PBE0 run on h-LuMnO3 (P63cm, No. 185) finished: elastic constant C33 = 362 GPa, elastic constant C44 = 109 GPa, elastic constant C66 = 60.8 GPa
r2SCANh run on Y3Ga5O12 (Ia-3d) finished: elastic constant C33 = 297 GPa, elastic constant C44 = 96.8 GPa, elastic constant C66 = 96.8 GPa [observed: C44 = 95.52 GPa (garnet, single crystal)]